DFT results

When tungsten (100) surface, bare before adsorption, with 7.5 × 10¹⁴ F atoms/cm² adsorbed (0.80 nm² surface cell) is calculated with r2SCAN+rVV10 (remark: from a provisional projection; r2SCAN+rVV10's magnetism here may be an artefact), the initial-state average ICOHP of the back bonds to W left unbroken, for surface W that gains 1 added F neighbors is -2.53 eV and the bond-averaged ICOHP for intact back bonds from surface W with 1 added F to neighboring W, after modification is -2.33 eV.